First-principles data

With HSE06 on r2SCAN geometries, we obtain for an O atom (bonded to 3 In and 1 Ga; to 2 In and 2 Ga without the defect; 3.44 Å from the defect) at interstitial H (charge -1; as H on metal; nearest metals In at 1.8 Å, In at 2.0 Å, Ga at 2.7 Å, In at 3.5 Å and In at 3.6 Å) in a-In-Ga-O (cation ratio In:Ga = 2:1) (remark: such values missed their lab check; a learned potential made the glass; usually not the lowest form at this charge; includes a lasting rearrangement of the glass) a ¹⁷O quadrupole coupling C_Q (eQV_zz/h) of -2.44 MHz.

Calculations on niobium at the aluminum position (NbAl) in rhombohedral perovskite lanthanum aluminum oxide with HSE06 yield a Nb–O nearest-neighbour bond length for charge +2 of 1.95 Å, a Nb off-site displacement, q = +2 of 0.00 Å, a Nb–O nearest-neighbour bond length for charge +1 of 1.99 Å, a Nb off-site displacement, q = +1 of 0.00 Å, a Nb–O nearest-neighbour bond length for charge 0 of 2.03 Å and a Nb off-site displacement, q = 0 of 0.00 Å.

Calculations on a Zr adatom on Nb(110) with RPBE (remark: the same calculation in r2SCAN+rVV10 missed its lab check on barriers) yield a surface migration energy by the hopping mechanism, easiest direction of 0.166 eV.

Calculations on the transition state in the aqueous cleavage of the Ge-Si bond of Ge(SiH3)3-SiH3 (a cluster model of SiGe) by HF with H3O⁺ (3 further explicit waters, etchant at 1 mol/L, its parts already together, direct path with no adduct; at this point: Ge-F forms, Ge-Si breaks and 3 H transfers) with ωB97M-V/SMD//B3LYP-D4 yield a Wiberg bond index of the Ge–Si bond to the leaving group of 0.51, a charge of the central Ge in Knizia's intrinsic atomic orbital scheme of -0.12 e, an IAO atomic charge on the departing Si atom of 0.53 e and a Ge-F WBO (bond being formed) of 0.04.

Calculations on sodium at the indium position (NaIn) in ordered In0.25Al0.75As in P-43m (chemically ordered alloy) with r2SCAN yield a Na–As nearest-neighbour bond length for charge 0 of 2.71 Å, a Na off-site displacement, q = 0 of 0.24 Å, a Na–As nearest-neighbour bond length for charge -1 of 2.66 Å, a Na off-site displacement, q = -1 of 0.21 Å, a Na–As nearest-neighbour bond length for charge -2 of 2.64 Å and a Na off-site displacement, q = -2 of 0.02 Å.

Calculations on gallium antimonide (GaSb) in F-43m (compressive loading in the [100] direction, uniaxial stress state) with r2SCAN yield a ΔV/V0 at a compressive strain of 0.8% of -0.3 %, a ΔV/V0 at a compressive strain of 2% of -0.8 %, a ΔV/V0 at a compressive strain of 4% of -1.5 %, a ΔV/V0 at a compressive strain of 6% of -2.1 %, a ΔV/V0 at a compressive strain of 8% of -2.8 % and a ΔV/V0 at a compressive strain of 10% of -3.4 %.

Calculations on the vacancy-magnesium pair (VAs–MgGa) in zinc-blende gallium(III) arsenide in F-43m (lowest-energy configuration for each charge state) with HSE06 yield a lowest eigenvalue of the elastic dipole tensor in charge state -1, with the Fermi level at the VBM (positive for lattice expansion) of -11.0 eV, an elastic dipole P_mid (intermediate eigenvalue, positive for outward expansion of the crystal), charge -1, EF = VBM of -10.1 eV and a P_max(q = -1, EF = E_VBM), largest eigenvalue of the elastic dipole tensor (positive = expansion) of -1.6 eV.

With r2SCAN molecular dynamics, we obtain for one impact of a neutral 35 eV Ar atom on reconstructed β-Si3N4(0001) surface, free of adsorbates (normally incident, offset 0.1 Å from the centre of the widest interatomic gap at the top, straight-line path 0.24 Å from the N 1.7 Å below the top and 1.54 Å from the Si 1.9 Å below the top, Ts = 0 K, depth positive into the host from its highest atom, negative above) (remark: one trajectory, not a mean) an E_kin of the slab at 269.9 fs of 5.27 eV.

With HSE06 on r2SCAN+rVV10 geometries, we obtain for zinc- and tin-codoped wurtzite GaN, with 12.5% and 12.5% of cation sites occupied, respectively (cell relaxed to zero stress, single Ga36Zn6Sn6N48 SQS, lowest-energy polarization inversion path found with no imposed uniformity, 48 f.u.) a calculated E_gap (at the transition state) of 1.61 eV.

Calculations on the band of the Hf-O stretch of O bonded to two Hf (mixed with the antisymmetric Hf-O stretch of O bonded to three Hf; skeletal bend at Hf bonded to Cl and four O; one mode per cell) at the reacting site after the step O-H* + (O)2HfCl2* → (O)3HfCl* + HCl (earlier: HfCl4 binds at O-H and loses Cl as HCl, then the grafted group loses Cl as HCl to another O-H; one surface proton had also moved) on hydroxylated monoclinic HfO2(001), with 7.6 bridging OH per nm² (1.1 nm² cell) with PBEsol (remark: the product may have lower forms) yield a mean bond distance of the stretching bonds of 1.991 Å.

With HSE06-D3(BJ)//r2SCAN+rVV10 with a ωB97M-V cluster correction, we obtain for the etch step (*Si)2SnF2 → the surface without it + SnF2(g) (SnF2 leaving; once the site has reacted with 1 F2; Sn in place of the reacting Si atom) on Si(100)-2×1 with the dangling bond of every dimer atom saturated by one F (1.18 nm² surface cell) (remark: not checked against measurements; the product is barely a minimum) an energy of reaction to the adsorbed products, before desorption of 1.35 eV.

Calculations on N on O's site with added H near the interface of amorphous HfO2 on amorphous In2O3 (2.3 Å into the amorphous In2O3 from interface 1) with TASK (remark: one site in one model; a metastable level in HSE06; the glass itself may hold the carrier; the passivant doesn't stay bonded at the defect; its depth differs with its charge; the same calculation in HSE06 missed its lab check) yield a (+1/0) charge transition level above the VBM of amorphous In2O3 of 0.90 eV.

With DD-RSH-CAM, we obtain for an interstitial zinc atom (Zn_i) in normal spinel magnesium aluminum oxide a Zn–O nearest-neighbour bond length for charge +2 of 1.86 Å, a Zn–O nearest-neighbour bond length for charge 0 of 1.87 Å and a Zn–O nearest-neighbour bond length for charge -2 of 2.02 Å.

With r2SCAN+rVV10, we obtain for the ligand transfer F* + AlCl(CH3)2 → Cl* + AlF(CH3)2, which hands Cl to a top In atom (originally bonded to 6 F; already with 1 Cl in place of as many F) on InF3(01-12) slab (1.17 nm² surface cell) (remark: not checked against measurements) a reactant adsorption energy before reaction (negative means binding) of -2.17 eV.

Calculations on a shorted capacitor of polar (Pca21) Hf0.5Zr0.5O2 (001) between Pt(111) electrodes (8 cation planes thick, ordered alloy, fcc Pt strained to fit the film, abrupt single-domain model, polarization counted from cubic fluorite) with TASK on r2SCAN+rVV10 geometries (remark: the same calculation in HSE06 missed its lab check; the electrode is strained by up to 5.7%; an electrode reconstructed) yield a hole Schottky barrier height with polarization pointing toward the interface of 1.75 eV.

Calculations on C on O's site in hexagonal La2O3 in P-3m1 (net spin 2 μB at charge 0 and 1 μB at charge -1) with HSE06 (remark: the host also self-traps holes; such energies were too low in their lab check) yield a vertical emission energy for radiative capture of a hole by the defect in charge state -1 of 2.26 eV and a vertical optical transition energy for hole ionization at q = 0 of 3.75 eV.

Calculations on a single Pt adatom on monolayer h-BN with PBEsol (remark: the same calculation in r2SCAN+rVV10 missed its lab check on metal adatoms) yield a ΔE_ads from the free atom (negative = exothermic) of -2.096 eV.

With r2SCAN, we obtain for cleavage along the (100) plane of CuPd in Pm-3m (cleavage between adjacent Cu and Pd planes spaced 1.49 Å apart) a decohesion stress at 1.05 Å opening without atomic relaxation of 20.0 GPa, a decohesion stress at 1.4 Å opening without atomic relaxation of 15.0 GPa, a decohesion stress at 1.9 Å opening without atomic relaxation of 8.79 GPa, a decohesion stress at 2.6 Å opening without atomic relaxation of 3.62 GPa and a decohesion stress at 3.6 Å opening without atomic relaxation of 0.74 GPa.

Calculations on a Zn atom (bonded to 4 O; 3.56 Å from the defect) at an O vacancy (charge 0; the missing O was bonded to 2 In and 1 Zn; nearest metals Zn at 1.2 Å, In at 1.9 Å, In at 2.1 Å, Zn at 3.2 Å and Zn at 3.4 Å) in a-In-Zn-O (cation ratio In:Zn = 1:3) with r2SCAN (remark: such values missed their lab check; a learned potential made the glass) yield a ⁶⁷Zn NMR quadrupolar coupling parameter C_Q of 12.9 MHz and a η (EFG) of 0.45.

With rev-vdW-DF2//r2SCAN+rVV10, we obtain for the removal of one surface atom as AuI2(g) on initially bare Au(100), after adsorbing 8.9 I per nm² (1.34 nm² cell) (remark: not checked against measurements; a rebuilt layer, which a real surface needn't reach; an upper bound) a removal energy at the easiest site found, with any ligands taken from the surface of 1.51 eV.

With TASK, we obtain for interstitial O near the monoclinic ZrO2(001)/amorphous SiO2 interface (3.6 Å into the monoclinic ZrO2 from interface 1, bonded to 1 O + 3 Zr at charge +2, bonded to 3 Zr at charge -2) (remark: one site in one model; a metastable level in HSE06; its depth differs with its charge; the same calculation in HSE06 missed its lab check) a defect level (+2/+1) measured from the valence band edge of monoclinic ZrO2 of 0.92 eV.

With CCSD(T)//ωB97X-D3(BJ), we obtain for gas-phase ligand exchange between ScBr3 and In(CH3)3 to form Sc(CH3)Br2 and In(CH3)2Br (remark: not checked against measurements) an enthalpy of reaction at 298 K of 43.8 kJ/mol.

With rev-vdW-DF2, we obtain for Al(N(CH3)2)2* dissociation to Al(N(CH3)2)* + N(CH3)2* on the mixed Al/Ru termination of RuAl(110) (remark: this method puts whole depositions too far uphill) a ΔE of reaction with adsorbates at infinite separation of 0.24 eV.

With r2SCAN+rVV10, we obtain for the band of the skeletal bend at C bonded to O, Ru and two W (mixed with the symmetric Ru-C stretch of CH2 bonded to C and Ru; 2 modes per cell) at the reacting site after the step Ru(dmbd)(CO)3 → Ru(dmbd)(CO)2* + CO* (dmbd = 2,3-dimethylbutadiene) on clean W(110) (cell area 1.1 nm²) (remark: the product may have lower forms) a contrib. of named motion to band of 21 %.